- cobalt (P6₃/mmc), step running along the [1̄21̄0] direction on the (101̄0) facet, unreconstructed, terrace ending in a close pair of planes, one layer high, from the vicinal (20-21) surface with terraces 7.9 Å wide, second lowest-energy edge termination in PBEsol, whose least coordinated atom is Co with 6 neighbours: r2SCAN+rVV10 on rescaled PBEsol geometries (remark: this method missed its lab check) ledge formation energy per edge repeat unit 631 meV, step energy per unit length 255.8 meV/Å